DFT results

According to r²SCAN ΔSCF, an O atom (bonded to 2 Hf at 2.02 to 2.06 Å and 1 Mg at 2.06 Å; bonded to the added Mg; 4.5 Å into the monoclinic HfO2(010) from the electrode's outer plane) at Mg on Hf's site (3.2 Å into the monoclinic HfO2(010) from the electrode's outer plane) in a stack of Mo(110)/m-HfO2(010)/Mo(110) MIM structure with 5.6 added oxygen atoms per nm² (remark: atoms' shifts narrowly missed their lab check; one small model of the interface; the shift's zero is unsure by a few tenths of an eV) has an O 1s core-level shift relative to the mean binding energy 3 to 5.5 Å from the metal in defect-free monoclinic HfO2(010) of -0.77 eV. According to HSE06 ΔSCF, an O atom (bonded to 2 Si at 1.63 to 1.64 Å with an angle of 152°; 1.6 Å from the defect's centre; 5.5 Å into the amorphous SiO2 from the other interface) at a Si dangling bond (backed by three O) (charge 0; spin moment 1 μB; 5.9 Å into the amorphous SiO2 from the interface) in a stack of model of the nitrided Si(001)–SiO2 interface (remark: atoms' shifts narrowly missed their lab check; one small model of the interface; the mean of any spin-split line) has an O 1s core-level shift relative to the same atom in the defect-free structure of -0.13 eV. At the r²SCAN ΔSCF on HSE06 geometries level, an O atom (bonded to 3 Al at 1.72 to 1.83 Å; 2.3 Å from the defect's centre; 2.6 Å into the amorphous Al2O3 from the interface) at an O vacancy (charge 0; 4.2 Å into the amorphous Al2O3 from the interface) in a stack of HfO2 on Al2O3 (both amorphous) (remark: atoms' shifts narrowly missed their lab check; one small model of the interface) shows an O 1s binding energy shift relative to the average inside the defect-free amorphous Al2O3 of 0.15 eV. According to HSE06 ΔSCF on r²SCAN geometries, an O atom (of a hydroxyl; neighbours Ga at 1.87 Å (which has 4 O), In at 2.16 Å (5 O); H at 0.996 Å; 1.0 Å from the defect) at interstitial H (charge +1; as a hydroxyl; nearest metals Ga at 2.3 Å, Ga at 2.5 Å, In at 2.7 Å, In at 2.8 Å and Ga at 3.3 Å) in amorphous In-Ga oxide (In:Ga = 1:1) (remark: a learned potential made the glass; includes a lasting rearrangement of the glass; without the cell's charged background, about 0.2 eV higher per unit of positive charge) has an EB(O 1s) − ⟨EB(O 1s, defect-free film)⟩ of 1.37 eV.